Mg6HgS7 in R-3m by MACE-MPA-0 (machine-learned potential) (remark: without LO-TO splitting) => highest optical phonon frequency at Γ 388 cm⁻¹
YIn2N3 in P-3m1 by DFT-PBE (remark: without LO-TO splitting) => highest optical phonon frequency at Γ 546 cm⁻¹
Al7PAs6 in R3m by SevenNet-0 (machine-learned potential) (remark: without LO-TO splitting) => highest optical phonon frequency at Γ 399 cm⁻¹
Pb2NbSnO6 in #87 by MACE-MPA-0 (machine-learned potential) (remark: without LO-TO splitting) => highest optical phonon frequency at Γ 477 cm⁻¹
InAlSb2 in R3m, +2.25% shear strain between [11-20] and [0001] by PBE+D3 (remark: without LO-TO splitting) => highest optical phonon frequency at Γ 308 cm⁻¹
PbZrO3 (lead zirconate) in #38, at 3 GPa by DFT-PBEsol (remark: without LO-TO splitting) => highest optical phonon frequency at Γ 578 cm⁻¹
ScBa2TaO6 in Pmm2 by MACE-MPA-0 (machine-learned potential) (remark: without LO-TO splitting) => highest optical phonon frequency at Γ 734 cm⁻¹
ordered Ta0.5Nb0.5Ru in #123 by DFT-PBEsol (remark: without LO-TO splitting) => highest optical phonon frequency at Γ 205 cm⁻¹